Computed values

IGZO (InGaZnO4) (P2/m, no. 10), Zn(Ga)-Sn(Ga) complex, with its cations ordered, in its lowest form at each charge by DD-r2SCAN (remark: not checked against measurements) => transition level ε(+/0) measured from the VBM 0.77 eV, pressure dependence of the (+1/0) level above EV, d(ET − EV)/dP -22 meV/GPa, pressure derivative of the (+1/0) level depth below the conduction-band minimum 45 meV/GPa
SiO2 (amorphous, surface OH: 4.1 nm⁻²), band of the symmetric Si-O stretch of O bonded to C and Si (mixed with the skeletal bend at Si bonded to C and three O; Si-C stretch of CH2 bonded to C and Si; one mode per cell) at the reacting site after the step O-H* + Si(nPr)(OMe)3 → O-Si(nPr)(OMe)2* + MeOH, 1.5 nm² cell by r2SCAN+rVV10 (remark: not checked against measurements; one small patch, and a learned potential made the glass; the product may have lower forms) => per-cell infrared absorption intensity for light polarized normal to the surface 56 km/mol